Simulation summary

Q: What does RPBE//rev-vdW-DF2 give for Mo(acac)3* → Mo(CH₃C(O)CC(CH₃)O)(acac)2* + H* on Zn-modified Mo(110) (Zn coverage 14.3 nm⁻²) (1.75 nm² cell, acac: acetylacetonate)?
A: The transition-state energy referenced to the vapour-phase reactant is 3.87 eV.

Q: What does optB88-vdW//rev-vdW-DF2 give for the reaction HCl* → Cl* + H* on Ni-terminated δ-Ni2Si(100) (axes b < a < c) precovered with 3.8 SiCl per nm² (1.05 nm² cell) (remark: the same calculation in rev-vdW-DF2 missed its lab check on clean surfaces' barriers; any barrier to entering the layer is left out)?
A: The transition-state energy referenced to the vapour-phase reactant is -0.60 eV.